According to DFT-LDA, trigonal Co4Ni6PdPt (P3m1, #156) (1 + 1 superlattice) has a net moment of 0.93 μB/atom.
According to DFT-LDA, tetragonal FeGaMnNi4Si (P4/mmm, #123) (1 + 1 superlattice) has a net moment of 0.91 μB/atom.
At the r2SCAN meta-GGA level, Cr2TiSe4 (C2/m) shows a net moment of 1.14 μB/atom.
At the DFT-LDA level, tetragonal CrFeIr6 (P4/mmm, #123) (1 + 1 superlattice) shows a net moment of 0.29 μB/atom.
According to DFT (PBEsol), hexagonal Co2Fe2NiPt (P6/mmm, #191) (2 + 2 superlattice) has a net moment of 1.46 μB/atom.
According to DFT (PBEsol), cubic CoIrSc2 (Fm-3m, #225) has a net moment of 0.06 μB/atom.
According to DFT-LDA, orthorhombic Co2Pt2SnU (Imm2, #44) (1 + 1 superlattice) has a net moment of 0.06 μB/atom.
At the PBEsol+SOC level, cubic Co (Fm-3m, #225) shows a net moment of 1.62 μB/atom. In experiments on it, the saturation moment per atom is 1.7 μB (fcc, bulk phase value).
At the DFT-LDA level, tetragonal MnRh2V (P4/mmm, #123) (1 + 1 superlattice) (remark: not the ground state) shows a net moment of 0.70 μB/atom.
At the r2SCAN meta-GGA level, tetragonal Co6TaTi (P4/nmm, #129) (2 + 2 superlattice) (remark: doubtful) shows a net moment of 0.67 μB/atom.
According to r2SCAN meta-GGA, Cr2TiTe2Se2 (P21/m) (2 + 2 superlattice) has a net moment of 1.14 μB/atom.
According to PBEsol+SOC, FeCo2Pt2Pd3 (P4/nmm) (2 + 2 superlattice) has a net moment of 0.97 μB/atom.
According to DFT-LDA, monoclinic Co4Ir (C2/m, #12) has a net moment of 0.99 μB/atom.
According to LDA+SOC, hexagonal B2Mn (P6/mmm, #191) (remark: not the ground state) has a net moment of 0.54 μB/atom. As measured, it has a saturation moment per atom of 0.0633 μB (AlB2 type).
According to rSCAN, tetragonal CrFeGeSi (P4/nmm, #129) (1 + 1 superlattice) has a net moment of 0.49 μB/atom.
According to optB86b-vdW, tetragonal Cr2Fe2GaInRu2 (P-4m2, #115) (1 + 1 superlattice) has a net moment of 0.27 μB/atom.